Simulation summary

r2SCAN meta-GGA predicts that a nickel atom occupying a cobalt lattice site (NiCo) in monoclinic Co4Ge4Zr3 (C2/m) (substitution level 1/12) has a substitution energy E_sub of -0.53 eV.
r2SCAN+SOC predicts that a gallium atom occupying a germanium lattice site (GaGe) in tetragonal AsGe2La4 (I-42d) (substitution level 1/8) (remark: doubtful: it includes the strain energy of another functional's geometry) has a substitution energy E_sub of 0.91 eV.
DFT-LDA gives an arsenic atom occupying a germanium lattice site (AsGe) (next to 6 Os and 3 Sc) in hexagonal GeOsSc (P-62m) (substitution level 1/9) (remark: doubtful: it includes the strain energy of another functional's geometry) a substitution energy E_sub of 0.22 eV.
SOGGA predicts that a fluorine atom occupying a nitrogen lattice site (FN) in anti-NiAs-type NNb (substitution level 1/18) (remark: doubtful: it includes the strain energy of another functional's geometry) has a substitution energy E_sub of 2.24 eV.
PET-OMAD-S (machine-learned potential) gives a lead atom occupying an antimony lattice site (PbSb) in cubic RhSbSe (P213) (substitution level 1/16) a substitution energy E_sub of 0.83 eV.
SevenNet-0 (machine-learned potential) gives an antimony atom occupying a titanium lattice site (SbTi) (site 2 of 2) in D024 Pd3Ti (P63/mmc) (substitution level 1/12) a substitution energy E_sub of 1.46 eV.
DFT (PBEsol) predicts that a zinc atom occupying a cadmium lattice site (ZnCd) (site 4 of 6) in rhombohedral Cd6HgS4Se3 (R3m) (substitution level 1/18) has a substitution energy E_sub of -0.27 eV.
r2SCAN+SOC predicts that a germanium atom occupying an aluminum lattice site (GeAl) in trigonal AlCo2Si2 (P-3m1) (substitution level 1/9) has a substitution energy E_sub of 0.99 eV.
DFT-LDA gives Cd substituting for Zn in Sc2RuZn4 (P4/nmm) (1 in 16) (remark: doubtful: it includes the strain energy of another functional's geometry) a substitution energy E_sub of 0.50 eV.
BEEF-vdW predicts that a gold atom occupying a rhodium lattice site (AuRh) in tetragonal Mg3Rh4Ti (P4/mmm) (substitution level 1/16) (remark: doubtful: it includes the strain energy of another functional's geometry) has a substitution energy E_sub of 0.07 eV.
r2SCAN+rVV10 predicts that a cadmium atom occupying a lithium lattice site (CdLi) (site 1 of 2) in rhombohedral F6Li2MgMn (R3) (substitution level 1/8) has a substitution energy E_sub of 5.13 eV.
revTPSS predicts that a sulfur atom occupying an arsenic lattice site (SAs) in tetragonal AsIn4P2Sb (I-42m) (substitution level 1/4) (remark: doubtful: it includes the strain energy of another functional's geometry) has a substitution energy E_sub of -0.04 eV.
mBEEF gives a sulfur atom occupying a selenium lattice site (SSe) (3-fold site) in trigonal BiSb5Se2Te7 (P3m1) (substitution level 1/6) (remark: doubtful: it includes the strain energy of another functional's geometry) a substitution energy E_sub of 0.10 eV.
r2SCAN meta-GGA gives an arsenic atom occupying a selenium lattice site (AsSe) in orthorhombic Cd2HgS2Se (Imm2) (substitution level 1/5) a substitution energy E_sub of 1.87 eV.
SevenNet-0 (machine-learned potential) gives a magnesium atom occupying a silver lattice site (MgAg) in monoclinic AgGeO5Ta (C2/c) (substitution level 1/4) a substitution energy E_sub of -3.63 eV.
r2SCAN+rVV10 gives a bismuth atom occupying a silver lattice site (BiAg) (site 2 of 2) in orthorhombic Ag3PSe4 (Pmn21) (substitution level 1/12) (remark: doubtful: it includes the strain energy of another functional's geometry) a substitution energy E_sub of 0.64 eV.
HSE06 hybrid DFT predicts that a vanadium atom occupying a palladium lattice site (site 1 of 2) in D022 Pd3Ta (substitution level 1/27) has a substitution energy E_sub of 1.08 eV.
optPBE-vdW predicts that a rhenium atom occupying a vanadium lattice site (Re_V) in L12 Co3V (substitution level 1/8) (remark: doubtful: it includes the strain energy of another functional's geometry) has a substitution energy E_sub of 0.77 eV.
DFT (PBEsol) gives an antimony atom occupying a platinum lattice site (Sb_Pt) in A15 PtV3 (Pm-3n) (substitution level 1/8) a substitution energy E_sub of 0.91 eV.
r2SCAN meta-GGA gives a tungsten atom occupying a titanium lattice site (WTi) (next to 1 Rh and 12 Ti) in tetragonal RhTi5 (P4/mmm) (substitution level 1/20) a substitution energy E_sub of 0.18 eV.
DFT (PBEsol) predicts that a tantalum atom occupying a molybdenum lattice site (TaMo) (site 1 of 2) in triclinic AlLiMo2O8 (P-1) (substitution level 1/8) (remark: doubtful: the cell isn't fully relaxed) has a substitution energy E_sub of -0.32 eV.
r2SCAN+SOC gives Ta substituting for Nb in Y2NbIr3 (P63/mmc) (1 in 6) (remark: doubtful: it includes the strain energy of another functional's geometry) a substitution energy E_sub of -0.26 eV.
rev-vdW-DF2 predicts that La substituting for Y (site 2 of 2) in YHBrI (P-6m2) (1 in 8) has a substitution energy E_sub of -0.12 eV.
DFT-LDA gives Ge substituting for Sn (12-fold site) in Y2Sn3Sb (I41/amd) (1 in 12) (remark: doubtful: it includes the strain energy of another functional's geometry) a substitution energy E_sub of 0.04 eV.
WC predicts that a tin atom occupying a phosphorus lattice site (SnP) in trigonal CrLaO8P2 (P-3) (substitution level 1/6) (remark: doubtful: it includes the strain energy of another functional's geometry) has a substitution energy E_sub of 5.55 eV.
r2SCAN meta-GGA predicts that an antimony atom occupying a selenium lattice site (SbSe) in rhombohedral CuGePSe (R3m) (substitution level 1/13) has a substitution energy E_sub of 1.66 eV.
N12 gives Si substituting for C in SnC2O4 (C2/c) (1 in 12) (remark: doubtful: it includes the strain energy of another functional's geometry) a substitution energy E_sub of -1.34 eV.
r2SCAN meta-GGA gives a potassium atom occupying a barium lattice site (KBa) in orthorhombic BaGa6Mg2 (Immm) (substitution level 1/4) a substitution energy E_sub of 1.46 eV.
r2SCAN+SOC gives a cadmium atom occupying a zinc lattice site (Cd_Zn) in tetragonal Ni2VZn (P4/mmm) (substitution level 1/8) a substitution energy E_sub of 1.13 eV.
PET-OMat-S (machine-learned potential) predicts that a cadmium atom occupying a silver lattice site (CdAg) in monoclinic AgO8P3 (C2/m) (substitution level 1/4) has a substitution energy E_sub of -0.38 eV.
DFT (PBEsol) predicts that Y substituting for Ag in chalcopyrite AgInS2 (I-42d) (1 in 8) has a substitution energy E_sub of -1.63 eV.
DFT (PBEsol) gives an antimony atom occupying a silicon lattice site (SbSi) (6-fold site) in monoclinic GeN8Si3Sn2 (C2/m) (substitution level 1/6) (remark: doubtful: the cell isn't fully relaxed) a substitution energy E_sub of 4.18 eV.